Computed values

crystal, symmetry, functional, result
Pt₈Ga, No. 139, GFN1-xTB (tight binding), lowest optical phonon frequency at Γ (imaginary shown as negative) 57.34 cm^-1
CdZn₇S₈, No. 156, r²SCAN, lowest optical phonon frequency at Γ (imaginary shown as negative) 29.03 cm^-1; average κ_L at 300 K 13.80 W/m-K; lattice thermal conductivity perpendicular to the c axis at 300 K 15.78 W/m-K; direction-averaged lattice contribution to the thermal conductivity at 300 K with every element isotopically pure 14.82 W/m-K